Q: What does r2SCAN meta-GGA give for the Pr-Pd-Ga compound PrPd2Ga in Pnma?
A: The shear modulus G is 34 GPa and the E is 92 GPa.

Task: estimate the HSE06 hybrid DFT result for β-Li3AsO4.
Answer: magnetic moment per atom 0.0 Bohr magnetons per atom